- Y3Sc3P2As3Sb (Cm): PET-OMat-S (machine-learned potential) energy of formation -1.38 eV per atom
- hexagonal Al₂Pd₄YCa (P6̄m2, no. 187): LDA (remark: doubtful: it includes the strain energy of another functional's geometry) energy of formation -0.87 eV per atom
- orthorhombic Ge₃C (Imm2, no. 44): BEEF-vdW (remark: doubtful: it includes the strain energy of another functional's geometry) energy of formation 0.67 eV per atom
- orthorhombic InLaO₃ (Imma, no. 74): PBEsol energy of formation -2.57 eV per atom
- rhombohedral Zr₄C₃P (R3̄m, no. 166): MACE-MPA-0 (machine-learned potential) energy of formation -0.99 eV per atom
- rhombohedral InRh₂Ba (R3̄m, no. 166): LDA energy of formation -0.28 eV per atom
- monoclinic MoPAs (C2/m, no. 12): PET-OMat-S (machine-learned potential) energy of formation -0.38 eV per atom
- MnFeS2 (P-4m2), sheet, 1 layer: MACE-MPA-0 (machine-learned potential) (remark: doubtful: it includes the strain energy of another functional's geometry) energy of formation -0.51 eV per atom
- rhombohedral SrBaSe₂O₈ (R3̄, no. 148): SevenNet-0 (machine-learned potential) energy of formation -1.70 eV per atom
- tetragonal WV (P4/nmm, no. 129): r2SCAN+SOC (remark: doubtful: it includes the strain energy of another functional's geometry) energy of formation -0.05 eV per atom
- trigonal AlGaAs₂ (P3̄m1, no. 164): r2SCAN+rVV10+SOC (remark: doubtful: it includes the strain energy of another functional's geometry) energy of formation -0.15 eV per atom
- tetragonal CuNi₂Ru (P4/mmm, no. 123): MACE-MPA-0 (machine-learned potential) energy of formation 0.08 eV per atom